Simulation summary

Sc-doped wurtzite AlN with Sc on 45.8% of cation sites, fully relaxed, single Al26Sc22N48 SQS, single domain
functional: r2SCAN+rVV10
remark: functionals disagree widely
d33,f of a substrate-clamped film along the c axis: 23.97 pm/V

alpha-quartz SiO2 in P3221, C on O's site, net spin 0 μB at charge +2 and 1 μB at charge +1
functional: DFT-r2SCAN
remark: one charge is never the lowest (negative U); such values missed their lab check
Franck–Condon relaxation energy in charge state +2 after a vertical transition from charge state +1: 1.43 eV
S (q = +2, from the q = +1 geometry): 21
effective phonon energy at charge +2, +2/+1 configuration coordinate: 59 meV
Franck–Condon relaxation energy in charge state +1 after a vertical transition from charge state +2: 1.50 eV
S (q = +1, from the q = +2 geometry): 22
effective phonon energy at charge +1, +2/+1 configuration coordinate: 60 meV

Hf0.5Zr0.5O2:Be (Pca2₁, 3.12% cation-site substitution, 1.56% of O sites vacant for charge balance), (111) film, 0% epitaxial strain, one Zr16Hf15BeO63 SQS supercell
functional: r2SCAN+rVV10
remark: not checked against measurements
a-axis length: 5.246 Å
unit-cell parameter b: 5.045 Å
lattice constant c: 5.076 Å

(100) face of MgO with no adsorbed species, recoil ejection of O from the surface, outermost O atom with 5 O-Mg bonds to the surface, 11.16 eV recoil along the outward surface normal, 1.41 nm² cell, 0 K, single trajectory
functional: r2SCAN molecular dynamics
rise in potential energy 4.7 fs into the simulation: 0.79 eV
rise in potential energy 9.7 fs into the simulation: 2.56 eV
rise in potential energy 14.36 fs into the simulation: 4.28 eV
rise in potential energy 20.94 fs into the simulation: 6.10 eV
rise in potential energy 29.06 fs into the simulation: 7.61 eV
rise in potential energy 37.31 fs into the simulation: 8.62 eV